{"formula": "TiMnCo2", "sg": "P4/mmm", "xc": "r2SCAN", "distance between the nearest manganese and cobalt atoms [Å]": 2.53, "distance between the nearest titanium and cobalt atoms [Å]": 2.53}
{"formula": "NaCaInBr6", "sg": "P-31c", "xc": "HSE06", "theoretical energy gap [eV]": 3.8}
{"formula": "ScAu2Al4", "sg": "Pnma", "xc": "r2SCAN", "average volume of scandium atoms by Bader partitioning [Å³]": 12.2, "average volume of gold atoms by Bader partitioning [Å³]": 35.7, "average volume of aluminum atoms by Bader partitioning [Å³]": 9.7}
{"formula": "CsYO2", "sg": "P63/mmc", "xc": "r2SCAN", "CBM effective mass [m0]": 0.48}
{"formula": "C6H6Au2N4Sn", "sg": "C2/c", "xc": "r2SCAN+rVV10", "bulk modulus B [GPa]": 18}
{"formula": "C9H8MnO6", "sg": "P21", "xc": "r2SCAN+rVV10", "effective electron mass in the b direction [m0]": 5.0, "me* at 21° from a [m0]": 5.2, "effective electron mass at 5° to the [10−1] direction [m0]": 19}
{"formula": "CuPdScO4", "sg": "Imma", "xc": "r2SCAN", "second-order elastic constant C44 [GPa]": 48.2, "second-order elastic constant C55 [GPa]": 56.6, "second-order elastic constant C66 [GPa]": 46.3}
{"formula": "FePt3", "sg": "C2/m", "xc": "r2SCAN", "Drude plasma frequency [eV]": 4.99, "Fermi-surface rms average of vF [×10⁵ m/s]": 4.10, "ρ0λ product [×10⁻¹⁶ Ω m²]": 8.87, "minimum plasma frequency [eV]": 3.45, "largest principal plasma frequency [eV]": 6.99, "best-axis ρλ [×10⁻¹⁶ Ω m²]": 4.86}
{"formula": "ordered SrNiAs0.5P0.5", "sg": "P-6m2", "xc": "r2SCAN", "bulk modulus B [GPa]": 79}
{"formula": "Y4PTe3", "sg": "Cmmm", "xc": "r2SCAN+rVV10", "Drude plasma frequency [eV]": 2.97, "Fermi-surface rms average of vF [×10⁵ m/s]": 4.91, "ρ0λ product [×10⁻¹⁶ Ω m²]": 28.7, "minimum plasma frequency [eV]": 2.46, "largest principal plasma frequency [eV]": 3.39, "best-axis ρλ [×10⁻¹⁶ Ω m²]": 23.0}
{"formula": "ordered RhIn0.5Ga0.5", "sg": "P4/mmm", "xc": "r2SCAN", "formation energy [eV atom⁻¹]": -0.6}
{"formula": "AgCuGa2Te2Se2", "sg": "C2", "xc": "HSE06", "theoretical Eg^dir [eV]": 1.19, "theoretical energy gap including spin-orbit interaction [eV]": 1.03, "theoretical min. direct gap (incl. SOC) [eV]": 1.03}
{"formula": "CsIn2Cl3", "sg": "Pmc21", "xc": "r2SCAN", "r2SCAN-calculated gap in the absence of spin-orbit effects [eV]": 1.91}
{"formula": "C6H10N4O8S2Zn", "sg": "P-1", "xc": "r2SCAN+rVV10", "Vzz(Zn) [×10²¹ V/m²]": 3.88, "EFG asymmetry parameter η at the Zn site": 0.86, "absolute value of the nuclear quadrupole coupling constant of zinc [MHz]": 11.5, "highest Zn NQR frequency [MHz]": 3.10, "Vzz(S) [×10²¹ V/m²]": 0.89, "EFG asymmetry parameter η at the S site": 0.57}
{"formula": "C8H6N4OS", "sg": "P-1", "xc": "r2SCAN+rVV10", "conduction-band density-of-states effective mass [m0]": 3.9, "effective density of states for electrons at T = 300 K [per cm³]": 1.9e+20, "spacing of the two lowest CBs [eV]": 0.18, "hole effective mass mp* [m0]": 7.2, "valence band DOS mass [m0]": 8.4, "Nv at 300 K [per cm³]": 6.1e+20}
{"formula": "Ag4TeS", "sg": "Imma", "xc": "r2SCAN", "Vzz(Te) [×10²¹ V/m²]": 13.3, "EFG asymmetry parameter η at the Te site": 0.55, "Vzz(S) [×10²¹ V/m²]": 0.64, "EFG asymmetry parameter η at the S site": 0.69, "absolute value of the nuclear quadrupole coupling constant of sulfur [MHz]": 1.08, "highest S NQR frequency [MHz]": 0.581}
{"formula": "Ca2Rh2In", "sg": "Immm", "xc": "r2SCAN", "Drude plasma frequency [eV]": 4.09, "Fermi-surface rms average of vF [×10⁵ m/s]": 6.62, "ρ0λ product [×10⁻¹⁶ Ω m²]": 20.4, "minimum plasma frequency [eV]": 3.31, "largest principal plasma frequency [eV]": 4.48, "best-axis ρλ [×10⁻¹⁶ Ω m²]": 18.0}
{"formula": "FeTe2O5Cl", "sg": "P21/c", "xc": "r2SCAN+U+rVV10", "Curie–Weiss temperature [K]": -79}
{"formula": "YScZr2As4", "sg": "P2/m", "xc": "r2SCAN", "ε″ (interband, 3 eV)": 10, "ε″ (interband, 5 eV)": 11}
{"formula": "SmNiGa", "sg": "Pnma", "xc": "r2SCAN", "average volume of samarium atoms by Bader partitioning [Å³]": 18.7, "average volume of nickel atoms by Bader partitioning [Å³]": 17.8, "average volume of gallium atoms by Bader partitioning [Å³]": 18.8}
{"formula": "Tl2MnPdBr6", "sg": "C2/m", "xc": "r2SCAN+U+rVV10", "distance between the nearest palladium and bromine atoms [Å]": 2.45, "distance between the nearest manganese and bromine atoms [Å]": 2.58, "distance between the nearest thallium and palladium atoms [Å]": 3.24}
{"formula": "scandium (Sc)", "sg": "P63/mmc", "xc": "r2SCAN", "wavelength of the dip in R(λ) [nm]": 530, "reflectance at the local minimum of the reflection spectrum [%]": 48}
{"formula": "TlHgUCl6", "sg": "P-31c", "xc": "r2SCAN+rVV10", "total magnetic moment per atom [μ_B/atom]": 0.0}
{"formula": "Sc2MgAg", "sg": "Fm-3m", "xc": "r2SCAN", "formation energy [eV atom⁻¹]": -0.1}
{"formula": "Na2Ba2BiSb", "sg": "P-6m2", "xc": "r2SCAN+rVV10 shifted to the HSE06 gap", "n∞": 3.05, "ε∞": 9.30, "RI at 589 nm": 3.68, "birefringence in the long-wavelength limit": 0.061, "birefringence at 589 nm": 0.245, "energy at which direct absorption first reaches 1 per micrometre [eV]": 1.21}
{"formula": "KAuBr2", "sg": "R-3m", "xc": "r2SCAN+rVV10", "CBM effective mass [m0]": 0.55}
{"formula": "CaY2Ni4In2", "sg": "C2/m", "xc": "r2SCAN", "ρλ along the worst axis [×10⁻¹⁶ Ω m²]": 26.2}
{"formula": "Ti2CrNiIr2Al2", "sg": "P-4m2", "xc": "r2SCAN", "average volume of titanium atoms by Bader partitioning [Å³]": 9.1, "average volume of chromium atoms by Bader partitioning [Å³]": 12.8, "average volume of nickel atoms by Bader partitioning [Å³]": 14.2, "average volume of iridium atoms by Bader partitioning [Å³]": 26.4, "average volume of aluminum atoms by Bader partitioning [Å³]": 5.9}
{"formula": "RbK2Tl3Br6", "sg": "C2/m", "xc": "r2SCAN+rVV10", "hole mass along an axis tilted 24° from [10−1] [m0]": 1.9, "b-axis hole mass mh,b [m0]": 3.3, "hole mass along an axis tilted 18° from [101] [m0]": 4.7}
{"formula": "Ti", "sg": "Ibam", "xc": "r2SCAN", "average imaginary part of the interband relative permittivity (800–2500 nm)": 40}
{"formula": "La8As4P3S", "sg": "R-3m", "xc": "r2SCAN+rVV10", "ħω_p (intraband, unscreened) [eV]": 2.56, "lowest plasmon energy [eV]": 0.77, "above-plasmon transparency window width [eV]": 0.35, "opaque-surface solar absorptance α_sol [%]": 68, "visible light transmittance of a 10 nm film [%]": 49, "hyperbolic bandwidth [eV]": 0.00}
{"formula": "MgRuTeO6", "sg": "P42nm", "xc": "HSE06", "theoretical Eg^dir [eV]": 2.50}